Simulation summary

Task: estimate the DFT (r2SCAN) result for K₂CaS₂O₈ (R3̄m).
Answer: avg. Bader vol. (K) 17.2 Å^3, avg. Bader vol. (Ca) 12.6 Å^3, avg. Bader vol. (S) 3.4 Å^3 and avg. Bader vol. (O) 14.7 Å^3

Q: What does DFT (r2SCAN) give for AuPd₂Ge₄ (R3̄m)?
A: The avg. Bader vol. (Pd) is 18.0 Å^3, the avg. Bader vol. (Au) is 22.2 Å^3 and the avg. Bader vol. (Ge) is 17.2 Å^3.

Q: What does r2SCAN+rVV10 give for Bi₂Ca₄S (I4/mmm)?
A: The avg. Bader vol. (Ca) is 15.9 Å^3, the avg. Bader vol. (Bi) is 63.9 Å^3 and the avg. Bader vol. (S) is 28.9 Å^3.

Q: What does DFT (r2SCAN) give for ScMg2 (I41/amd)?
A: The avg. Bader vol. (Sc) is 20.9 Å^3 and the avg. Bader vol. (Mg) is 24.4 Å^3.

Task: estimate the DFT (r2SCAN) result for K2PtC2 (P-3m1).
Answer: avg. Bader vol. (K) 22.9 Å^3, avg. Bader vol. (Pt) 37.5 Å^3 and avg. Bader vol. (C) 17.2 Å^3

Task: estimate the r2SCAN+rVV10 result for Y₄BTe₃ (Cmmm).
Answer: avg. Bader vol. (Y) 16.7 Å^3, avg. Bader vol. (B) 28.4 Å^3 and avg. Bader vol. (Te) 40.0 Å^3

Q: What does DFT (r2SCAN) give for Sc2NiPd (Fm-3m)?
A: The avg. Bader vol. (Sc) is 10.9 Å^3, the avg. Bader vol. (Ni) is 20.6 Å^3 and the avg. Bader vol. (Pd) is 24.9 Å^3.

Q: What does DFT (r2SCAN) give for Rh₃InO₆ (Cmmm)?
A: The avg. Bader vol. (In) is 12.0 Å^3, the avg. Bader vol. (Rh) is 13.0 Å^3 and the avg. Bader vol. (O) is 10.3 Å^3.

Task: estimate the DFT (r2SCAN) result for PtMn₂Zr₃ (P4/mmm).
Answer: avg. Bader vol. (Zr) 16.0 Å^3, avg. Bader vol. (Mn) 19.8 Å^3 and avg. Bader vol. (Pt) 24.4 Å^3

Task: estimate the r2SCAN+rVV10 result for C20H18O8 (P-1).
Answer: avg. Bader vol. (C) 9.0 Å^3, avg. Bader vol. (H) 5.4 Å^3 and avg. Bader vol. (O) 15.4 Å^3

Task: estimate the DFT (r2SCAN) result for KAu4Sn6 (Fddd).
Answer: avg. Bader vol. (K) 19.9 Å^3, avg. Bader vol. (Au) 26.2 Å^3 and avg. Bader vol. (Sn) 24.4 Å^3

Q: What does DFT (r2SCAN) give for Sc3RhO (I4/mcm)?
A: The avg. Bader vol. (Sc) is 11.5 Å^3, the avg. Bader vol. (Rh) is 34.3 Å^3 and the avg. Bader vol. (O) is 11.8 Å^3.

Q: What does DFT (r2SCAN) give for Tc₂LaSi₂B (P4/mmm)?
A: The avg. Bader vol. (La) is 20.2 Å^3, the avg. Bader vol. (Tc) is 16.5 Å^3, the avg. Bader vol. (Si) is 17.2 Å^3 and the avg. Bader vol. (B) is 9.2 Å^3.

Task: estimate the DFT (r2SCAN) result for CrNi₂Se₄ (Imma).
Answer: avg. Bader vol. (Ni) 12.5 Å^3, avg. Bader vol. (Cr) 10.3 Å^3 and avg. Bader vol. (Se) 23.9 Å^3

Q: What does r2SCAN+U give for TlGaUBr6 (P-31c)?
A: The avg. Bader vol. (Tl) is 34.9 Å^3, the avg. Bader vol. (Ga) is 24.4 Å^3, the avg. Bader vol. (U) is 20.4 Å^3 and the avg. Bader vol. (Br) is 42.5 Å^3.

Q: What does r2SCAN+U+rVV10 give for Mn5FeO12 (C2/m)?
A: The avg. Bader vol. (Mn) is 6.8 Å^3, the avg. Bader vol. (Fe) is 6.9 Å^3 and the avg. Bader vol. (O) is 12.2 Å^3.

Q: What does DFT (r2SCAN) give for Sn₅Ni₃Ca₂ (Ibam)?
A: The avg. Bader vol. (Ca) is 14.5 Å^3, the avg. Bader vol. (Ni) is 17.4 Å^3 and the avg. Bader vol. (Sn) is 25.8 Å^3.

Q: What does DFT (r2SCAN) give for PbNa₄ (I4/m)?
A: The avg. Bader vol. (Na) is 13.7 Å^3 and the avg. Bader vol. (Pb) is 94.3 Å^3.

Task: estimate the r2SCAN+U result for NiZnHgF₆ (P3̄1c).
Answer: avg. Bader vol. (Hg) 18.3 Å^3, avg. Bader vol. (Zn) 8.5 Å^3, avg. Bader vol. (Ni) 8.7 Å^3 and avg. Bader vol. (F) 13.6 Å^3

Q: What does DFT (r2SCAN) give for Pt₂Zr₂La (I4/mmm)?
A: The avg. Bader vol. (La) is 24.5 Å^3, the avg. Bader vol. (Zr) is 15.6 Å^3 and the avg. Bader vol. (Pt) is 31.0 Å^3.

Task: estimate the r2SCAN+rVV10 result for KAtCl₄ (I4/mcm).
Answer: avg. Bader vol. (K) 20.4 Å^3, avg. Bader vol. (At) 29.3 Å^3 and avg. Bader vol. (Cl) 32.7 Å^3

Task: estimate the DFT (r2SCAN) result for Cr2Rh8Zn (C2/m).
Answer: avg. Bader vol. (Cr) 9.8 Å^3, avg. Bader vol. (Rh) 14.9 Å^3 and avg. Bader vol. (Zn) 10.6 Å^3

Q: What does DFT (r2SCAN) give for Ni₂MnY₂ (Immm)?
A: The avg. Bader vol. (Y) is 16.4 Å^3, the avg. Bader vol. (Mn) is 19.2 Å^3 and the avg. Bader vol. (Ni) is 21.1 Å^3.

Task: estimate the DFT (r2SCAN) result for In₂YCa (P4/mmm).
Answer: avg. Bader vol. (Ca) 15.3 Å^3, avg. Bader vol. (Y) 18.7 Å^3 and avg. Bader vol. (In) 37.6 Å^3

Task: estimate the r2SCAN+rVV10 result for SnAgCsBr₄ (P2₁/m).
Answer: avg. Bader vol. (Cs) 39.0 Å^3, avg. Bader vol. (Ag) 23.3 Å^3, avg. Bader vol. (Sn) 26.2 Å^3 and avg. Bader vol. (Br) 37.0 Å^3

Task: estimate the r2SCAN+rVV10 result for Sr₂Ra₂Sb₂O (I4/mmm).
Answer: avg. Bader vol. (Ra) 35.3 Å^3, avg. Bader vol. (Sr) 19.4 Å^3, avg. Bader vol. (Sb) 55.9 Å^3 and avg. Bader vol. (O) 18.0 Å^3

Task: estimate the DFT (r2SCAN) result for Hf3Zr3AlSb2 (P-62m).
Answer: avg. Bader vol. (Hf) 19.8 Å^3, avg. Bader vol. (Zr) 17.6 Å^3, avg. Bader vol. (Al) 21.9 Å^3 and avg. Bader vol. (Sb) 31.2 Å^3

Task: estimate the DFT (r2SCAN) result for Fe₂LaSiB (I4mm).
Answer: avg. Bader vol. (La) 21.3 Å^3, avg. Bader vol. (Fe) 12.3 Å^3, avg. Bader vol. (Si) 19.1 Å^3 and avg. Bader vol. (B) 12.5 Å^3

Task: estimate the DFT (r2SCAN) result for La2Y3Pd2 (C2/m).
Answer: avg. Bader vol. (La) 31.7 Å^3, avg. Bader vol. (Y) 22.8 Å^3 and avg. Bader vol. (Pd) 34.2 Å^3

Q: What does DFT (r2SCAN) give for Zr2TiAuC (P4/mmm)?
A: The avg. Bader vol. (Zr) is 14.0 Å^3, the avg. Bader vol. (Ti) is 11.2 Å^3, the avg. Bader vol. (Au) is 31.9 Å^3 and the avg. Bader vol. (C) is 14.0 Å^3.

Task: estimate the DFT (r2SCAN) result for K3Rh2IrSe6 (C2/m).
Answer: avg. Bader vol. (K) 20.7 Å^3, avg. Bader vol. (Rh) 16.6 Å^3, avg. Bader vol. (Ir) 18.7 Å^3 and avg. Bader vol. (Se) 26.7 Å^3

Q: What does r2SCAN+rVV10 give for CuBa₂O₂Br (R3̄m)?
A: The avg. Bader vol. (Ba) is 27.3 Å^3, the avg. Bader vol. (Cu) is 25.3 Å^3, the avg. Bader vol. (O) is 17.5 Å^3 and the avg. Bader vol. (Br) is 39.3 Å^3.